Simulation summary

## Be-doped rock-salt MgO (3 Be replacing Mg in 16 formula units), lowest-energy configuration in the search, zero-stress geometry, symmetry Cm
HSE06 on r2SCAN+rVV10 geometries results
remark: not checked against measurements
computed energy band gap: 6.4 eV

## antiparallel bilayer of boron phosphide on MoS2 in AbA Cb stacking, stacking notation starts at the bottom, capitals mark anions, common in-plane lattice imposed on the layers
rev-vdW-DF2 with spin-orbit coupling results
remark: not checked against measurements
computed energy band gap: 0.9 eV

## layered hexagonal (held flat) Al0.83Sc0.17N with Y on 16.7% of the cation sites, stress-free, one quasi-random Al32Sc8Y8N48 cell
r2SCAN+rVV10 results
remark: the same calculation in HSE06 missed its lab check
computed energy band gap (counting any defect levels): 1.9 eV

## Al0.67Sc0.33N in the flat-layer P6_3/mmc-type hexagonal structure (planarity imposed), 8.33% of cation sites occupied by Ga, on a wurtzite-phase (0001) template at +3% epitaxial strain, single quasirandom Al28Sc16Ga4N48 supercell
PBEsol results
remark: the same calculation in HSE06 missed its lab check
computed energy band gap (counting any defect levels): 1.5 eV

## Y- and Mo-codoped o-ZrO2 (Pca2₁), Y at 12.5% and Mo at 6.25% of the cation sublattice, zero stress, one Zr26Y4Mo2O64 special quasirandom structure (SQS)
PBEsol results
remark: not checked against measurements
computed energy band gap (counting any defect levels): 1.9 eV

## Dy-doped rutile TiO2 with 2 Dy replacing Ti and 1 O vacancy per 12 formula units, most stable of the configurations tested, unstressed, P1 space group
HSE06 on r2SCAN+rVV10 geometries results
remark: not checked against measurements; the rutile cell is partly reconstructed; the rutile cell can't hold a distortion that may lower it; 4f levels left out
computed energy band gap: 3.7 eV

## wurtzite Al0.67Sc0.33N in which Be replaces 2.08% of the cations and O replaces 2.08% of the anions, zero stress, one Al31Sc16BeN47O special quasirandom structure (SQS)
PBEsol results
remark: the same calculation in HSE06 missed its lab check
computed energy band gap (counting any defect levels): 3.2 eV

## polar orthorhombic ZrO2 with Ce substituting for 6.25% of the cations, epitaxially strained to the (001) plane of the polar phase at -1% biaxial strain, in its own lowest-energy orientation, single Zr30Ce2O64 SQS
HSE06 on r2SCAN+rVV10 geometries results
remark: not checked against measurements
computed energy band gap (counting any defect levels): 4.0 eV

## Ca-doped rutile TiO2 with 1 Ca replacing Ti and 1 O vacancy per 12 formula units, cell relaxed to zero stress, most favorable configuration found, in space group Pm
HSE06 on r2SCAN+rVV10 geometries results
remark: not checked against measurements; the rutile cell is partly reconstructed; the rutile cell can't hold a distortion that may lower it
computed energy band gap: 3.6 eV

## Gd- and Ta-codoped o-HfO2 (Pca2₁), Gd at 6.25% and Ta at 6.25% of the cation sublattice, zero stress, one Hf28Gd2Ta2O64 special quasirandom structure (SQS)
HSE06 on r2SCAN+rVV10 geometries results
remark: not checked against measurements; 4f levels left out
computed energy band gap (counting any defect levels): 5.4 eV

## silicon-doped tetragonal-phase ZrO2 (P42/nmc), doping level 9.38% of cation sites, zero stress, one Zr29Si3O64 special quasirandom structure (SQS)
HSE06 on r2SCAN+rVV10 geometries results
remark: not checked against measurements
computed energy band gap (counting any defect levels): 5.7 eV

## polar orthorhombic HfO2 with Ce substituting for 6.25% of the cations, epitaxially strained to the (111) plane of the polar phase at 0% biaxial strain, in its own lowest-energy orientation, single Hf30Ce2O64 SQS
LDA results
remark: not checked against measurements
computed energy band gap (counting any defect levels): 2.1 eV

## ZrO2 in the monoclinic P21/c phase, εxx = εyy = +3% referred to the polar phase's (111) plane, this phase's own lowest-energy orientation
HSE06 on r2SCAN+rVV10 geometries results
remark: not checked against measurements
computed energy band gap: 5.5 eV

## non-polar Pbcn phase of HfO2 with 3.12% of the cations replaced by Lu and 3.12% by Ta, zero stress, one Hf30LuTaO64 special quasirandom structure (SQS)
r2SCAN+rVV10 results
remark: not checked against measurements
computed energy band gap (counting any defect levels): 4.7 eV

## AlN, layered hexagonal, buckling suppressed by constraint, cation-site dopants B (8.33%) and Lu (8.33%), zero stress, one Al40B4Lu4N48 special quasirandom structure (SQS)
PBEsol results
remark: the same calculation in HSE06 missed its lab check
computed energy band gap (counting any defect levels): 2.6 eV

## TiO2:N,F (α-PbO2 type, 1 N_O + 1 F_O per 8 f.u.), most stable of the configurations tested, unstressed, P1 space group
HSE06 on r2SCAN+rVV10 geometries results
remark: not checked against measurements; the α-PbO2-type cell's phonons weren't tested
computed energy band gap: 3.6 eV

## polar o-ZrO2 with 6.25% of the cations replaced by In and 1.56% of the O sites left vacant as compensation, (111) film, +2% biaxial strain, one Zr30In2O63 SQS
r2SCAN+rVV10 results
remark: not checked against measurements
computed energy band gap (counting any defect levels): 3.9 eV

## tetragonal (P42/nmc) HfO2 with Al on 12.5% of the cation sites and compensating vacancies on 3.12% of the O sites, with the dopants clustered on neighbouring sites, no external stress, supercell composition Hf28Al4O62
HSE06 on r2SCAN+rVV10 geometries results
remark: not checked against measurements; the tetragonal cell is distorted, and is tetragonal only on average
computed energy band gap (counting any defect levels): 6.0 eV

## polar orthorhombic (Pca21) ZrO2 with Y on 6.25% of the cation sites and Ta on 6.25% of the cation sites, (001) film at -2% biaxial strain, one quasi-random Zr28Y2Ta2O64 cell, uniform polarization reversal with oxygen crossing the cation planes, through Pbcm
HSE06 on r2SCAN+rVV10 geometries results
computed energy band gap (at the transition state): 5.2 eV

## antipolar orthorhombic Pbca HfO2 with a barium cation fraction of 3.12% and a compensating oxygen-vacancy concentration of 1.56% of O sites, epitaxially strained to the (001) plane of the polar phase at +1% biaxial strain, in its own lowest-energy orientation, single Hf31BaO63 SQS
HSE06 on r2SCAN+rVV10 geometries results
remark: not checked against measurements
computed energy band gap (counting any defect levels): 5.8 eV

## P21/c HfO2 co-doped with 12.5% Nb on the cation sublattice and 6.25% N on the anion sublattice, zero stress, one Hf28Nb4O60N4 special quasirandom structure (SQS)
r2SCAN+rVV10 results
remark: not checked against measurements
computed energy band gap (counting any defect levels): 3.2 eV

## a (111) superlattice of perovskite SrTiO3 and LaScO3, 1 and 1 cation planes in turn, stress-free, space group Pc
DD-PBE0 on r2SCAN+rVV10 geometries results
remark: not checked against measurements
computed energy band gap: 4.7 eV

## charge-compensated La-doped tetragonal HfO2 (P42/nmc) with La on 6.25% of cation sites and vacancies on 1.56% of O sites, epitaxially strained to the (111) plane of the polar phase at +2% biaxial strain, in its own lowest-energy orientation, single Hf30La2O63 SQS
HSE06 on r2SCAN+rVV10 geometries results
remark: not checked against measurements; the tetragonal cell is distorted, and is tetragonal only on average
computed energy band gap (counting any defect levels): 5.8 eV

## antipolar orthorhombic Pbca Hf0.5Zr0.5O2 with a manganese cation fraction of 9.38% and a compensating oxygen-vacancy concentration of 4.69% of O sites, zero stress, one Zr15Hf14Mn3O61 special quasirandom structure (SQS)
HSE06 on r2SCAN+rVV10 geometries results
remark: not checked against measurements
computed energy band gap (counting any defect levels): 3.5 eV